First-principles data

## (11-20) rhombohedral CdZnSe2 surface (space group R3m), 6.2 Å slab
HSE06 hybrid DFT results
ionization energy: 6.3 eV

## tetragonal Sr2Cu4Ga3Sn (space group P-4m2), Pd dopant on a Cu site (site 3 of 3), Pd doping level: 6.25%
BEEF-vdW results
D(E) averaged from about 0.4 eV below to about 0.4 eV above E_F: 0.462 states/eV per atom